1. tetragonal BaPd2Sb2(1 0 0) surface (P4/nmm), thickness t = 7.1 Å: r2SCAN+SOC density of states within about 0.2 eV of the Fermi level 0.666 states/eV per atom